DFT results

Formula	Symmetry	System	Theory	Remark	Result
In5AlNP5	P1	-	r2SCAN	-	lattice constant a 4.008 Å; lattice constant b 6.964 Å; lattice constant c 10.65 Å
IrNi<sub>2</sub>	I4/mmm, no. 139	Pt-on-Ni substitution, sublattice concentration 1/18	PBEsol	-	density of states within about 0.4 eV of the Fermi level 1.670 states/eV per atom
Fe2Si	P-3m1	-	PBEsol	-	density of states within about 0.4 eV of the Fermi level 0.672 states/eV per atom; spin polarisation near the Fermi level 22.74 %; largest spin moment on one atom 2.553 μB
RuFeRhGa	F-43m	-	r2SCAN	-	density of states within about 0.4 eV of the Fermi level 0.475 states/eV per atom; spin polarisation near the Fermi level 49.54 %; largest spin moment on one atom 3.262 μB
VMo<sub>4</sub>Ge<sub>3</sub>	C2/c, no. 15	neutral Ge vacancy (next to 2 Ge and 8 Mo), relative to the pure elements, supercell of 32 atoms	PBEsol	-	defect formation energy 1.11 eV
Sc<sub>5</sub>HfZn<sub>6</sub>	Cmmm, no. 65	(010) surface plane, 14.0 Å thin film	HSE06	doubtful: it includes the strain energy of another functional's geometry	surface energy 1.50 J/m²
Rb<sub>4</sub>GaI<sub>5</sub>	I4, no. 79	(100) surface plane, 16.9 Å thin film	WC	-	ionization potential 4.95 eV
Ge5S2Se2Te	R3m	(11-20) surface, 3.9 Å film	LDA	-	electron affinity 4.00 eV